First-principles data

Calculations on a free-standing (100) film of 6 cation layers cut from polar orthorhombic (Pca21) HfO2 (polar axis c, with 1 NH3 taken up on each face per 25 Å² cell) with one-shot HSE06 on r2SCAN+rVV10 orbitals and geometries (remark: not checked against measurements; sensitive to the arrangement of H) yield a change in ionization potential relative to the bare film (from the bulk VBM, averaged over both surfaces) of -1.92 eV.